Computed values

1. cubic perovskite AlLaO3: DD-r2SCANH with spin-orbit coupling calculated band gap 5.8 eV; vs expt.: AlLaO3 (perovskite, R-3c): band gap = 5.6 eV
2. HfOs in Pm-3m: r2SCAN meta-GGA calculated band gap 0.0 eV
3. BeCo4Mn in P4/nmm: r2SCAN meta-GGA calculated band gap 0.0 eV
4. As4Ca9O2Sb2 in I4/m: HSE06 hybrid DFT calculated band gap 1.9 eV
5. FK3MoO4 in R3m: HSE06 hybrid DFT calculated band gap 6.2 eV
6. CrF4K6MoO7 in P3m1: DD-r2SCANH with spin-orbit coupling calculated band gap 7.2 eV
7. scheelite O4SrW in I41/a: HSE06 hybrid DFT calculated band gap 6.1 eV
8. BrCa2N in R-3m: r2SCAN meta-GGA calculated band gap 2.8 eV
9. anti-Ruddlesden-Popper Ca4Sb2O in I4/mmm: r2SCAN+rVV10 calculated band gap 1.2 eV
10. CrMoO3 in R-3: r2SCAN+U calculated band gap 2.9 eV
11. AsCr2NdO in I41/amd: r2SCAN meta-GGA (remark: 4f levels left out) calculated band gap 0.0 eV